Simulation summary

Formula & Symmetry & Functional & Energy of formation [eV per atom] \\
\hline
AlPdSc₂ & P4/mmm, tetragonal & r²SCAN & -0.70 \\
spinel Y2CdS4 & Fd-3m & r2SCANh & -2.00 \\